Calculated properties

BaTl2W2O8 (space group R-3m) by GGA-PBEsol (remark: doubtful: two programs disagree under PBEsol) => E_form -2.1 eV per atom
W2B3 (space group Imm2), (100) surface, 4.5 Å film by HSE (remark: doubtful: it includes the strain energy of another functional's geometry) => specific surface energy 3.8 J m-2
Al5GaAg (space group P4/mmm, no. 123), neutral aluminum self-interstitial, periodic cell with 28 atoms by r²SCAN => electronic DOS in a window of about ±0.4 eV centered on the Fermi energy 0.339 states/eV per atom
vacancy-ordered double perovskite K2TiCl6 (space group Fm-3m), Sr substituting for K, 1 in 8 by HSE12s => calculated width of the largest electronic gap close to E_F 1.938 eV, total spin moment per cell 1 Bohr magnetons, maximum local spin moment 0.225 Bohr magnetons
Sn4Ni15Sb (space group P4/mmm, no. 123), bismuth replacing tin (site 1 of 2), dopant: Bi, 12.5% by GGA-PBEsol (remark: doubtful: the average over energy may be far from the value at the Fermi level itself, and can even change the other way) => electronic DOS in a window of about ±0.4 eV centered on the Fermi energy 0.627 states/eV per atom
chalcopyrite ZnSnAs2 (space group I-42d), Pt substituting for Sn, 1 in 8 by GGA-PBEsol (remark: doubtful) => substitution energy E_sub 0.9 eV
ZnMg4CdTe6 (space group Cm, no. 8) by r²SCAN => electron band mass 0.20 m_e
PdCa3Ba(100) slab (space group I4mm, no. 107), 8.6 Å thick layer by r²SCAN => specific surface energy 0.5 J m-2